Simulation summary

Formula & System & Method & Remark & Harmonic frequency of the highest-energy normal mode [1/cm] \\
\hline
[NiCl(H2O)5]²⁺(aq) & octahedral, doublet & B3LYP-D4/C-PCM with no outer waters & spin-contaminated & 3787 \\
aqueous [Ru(C3H2O4)2(H2O)2]²⁻ ion & octahedral, singlet, ligand bound by 4 carboxyl O; ligand, in any protonation state: malonate & B3LYP-D4/C-PCM with no outer waters & - & 3809 \\
[V(NO3)(H2O)5]²⁺(aq) & capped trigonal prismatic, triplet, ligand bound by 2 O; ligand, in any protonation state: nitrate & B3LYP-D4/C-PCM with no outer waters & - & 3803 \\
aqueous [Hf(C2H3NO2)(OH)4]²⁻ & distorted octahedral, singlet, ligand bound by 1 O on N and 1 carbonyl O; ligand, in any protonation state: acetohydroxamate & B3LYP-D4/C-PCM with no outer waters & - & 3835 \\
monoanion [Au(C5H7O2)(OH)]⁻ in water solution & linear, singlet, ligand bound by 1 C; ligand, in any protonation state: acetylacetonate & B3LYP-D4/C-PCM with no outer waters & - & 3788 \\
uncharged aqueous species [Zr(C3H6NO3)(OH)3(H2O)] & distorted octahedral, singlet, ligand bound by 1 amine N and 1 carboxyl O, protonated at alcohol O; ligand, in any protonation state: L-serinate & B3LYP-D4/C-PCM with no outer waters & - & 3849 \\
aqueous [Ru(SO4)2(OH)(H2O)3]²⁻ ion & octahedral, doublet, ligand bound by 2 sulfuryl O; ligand, in any protonation state: sulfate & B3LYP-D4/C-PCM with no outer waters & - & 3772 \\